At the DD-PBE0 on HSE06 geometries level, Al on Ti's site next to N on O's site in anatase TiO2 (space group I41/amd) (charge +1, spin 1/2, about Cs symmetry, nucleus: Ti with 6 O at 1.82 to 2.16 Å, 3.13 Å from the atom with the most spin) shows a ⁴⁷Ti Fermi contact term a_iso of 1.13 MHz, a ⁴⁷Ti anisotropic hyperfine coupling b (A∥ = a + 2b) of 0.13 MHz, a ⁴⁷Ti quadrupolar coupling constant of 28.9 MHz and a net spin within the atom's Voronoi cell of 0.002 electrons.
At the r2SCAN on HSE06 geometries level, the Tc(Ti) defect in tetragonal SrTiO3 (charge -1, spin 1, about C2h symmetry, nucleus: Ti with 6 O at 1.87 to 2.00 Å, 3.88 Å from the atom with the most spin, mean of 2 alike) (remark: hardly checked against measurements for such a metal; some of the distortion may be the host's own; in a test radical the isotropic part was over 25% off the all-electron value) shows a ⁴⁷Ti Fermi contact term a_iso of 0.34 MHz and a ⁴⁷Ti anisotropic hyperfine coupling b (A∥ = a + 2b) of -0.53 MHz.
According to DD-PBE0 on HSE06 geometries, the (Ga(Si)–Ti(Si)) defect complex in 4H-SiC (space group P6_3mc) (4H polytype, charge 0, spin 1/2, on the hexagonal site of Si and the quasi-cubic site of Si, about Cs symmetry, nucleus: Ti with 4 C at 1.97 to 2.01 Å, part of the defect, 3.7 Å from the atom with the most spin) (remark: transition-metal guests' couplings missed their lab check; probably depends on the cell's size) has a ⁴⁷Ti Fermi contact term a_iso of 0.24 MHz and a ⁴⁷Ti anisotropic hyperfine coupling b (A∥ = a + 2b) of -0.09 MHz.